We ran transition-state theory on HSE06-D3(BJ)//r2SCAN+rVV10 on the reaction O-H* + AlMe3 → O-AlMe2* + CH4 (AlMe3 = trimethylaluminium) at a full inhibitor layer of acetic acid (bound by AcOH + OH* → C2H3O2* + H2O; 5.4 per nm²) on OH-terminated amorphous Al2O3 (7.2 OH nm⁻²) (1.11 nm² slab cell, gas phase at 10 Pa) (remark: not checked against measurements; from a constrained structure, not a true saddle; one patch of a glass that a learned potential made; the reference layer relaxed to a lower form; the slab has a lower form; with estimated vibrations) and found that its lg(r_net / s⁻¹) per site, competing pathways excluded, T = 150 °C is -3.6, its lg(r_net / s⁻¹) per site, competing pathways excluded, T = 250 °C is -2.8 and its lg(r_net / s⁻¹) per site, competing pathways excluded, T = 350 °C is -2.6.

We ran PBEsol on HSE06 geometries on an O vacancy (charge +2; 2.0 Å into the amorphous SiO2 from the interface at the Si face (0001) of 4H-SiC; nearest its centre are O at 1.6 Å, Si at 1.9 Å and C at 2.2 Å) in a stack of nitrided SiO2 on the 4H-SiC{0001} faces (remark: atoms' shifts narrowly missed their lab check; one small model of the interface; atoms move off their sites) and found that its defect-induced initial-state ΔEB(O 1s) for one atom at a distance of 1.6 Å from the defect center is 0.63 eV, its defect-induced initial-state ΔEB(Si 2p) for one atom at a distance of 1.9 Å from the defect center is 0.34 eV, its defect-induced initial-state ΔEB(C 1s) for one atom at a distance of 2.2 Å from the defect center is 0.78 eV, its defect-induced initial-state ΔEB(O 1s) for one atom at a distance of 2.7 Å from the defect center is 0.48 eV, its defect-induced initial-state ΔEB(Si 2p) for one atom at a distance of 2.8 Å from the defect center is 1.05 eV and its defect-induced initial-state ΔEB(Si 2p) for one atom at a distance of 2.9 Å from the defect center is 0.73 eV.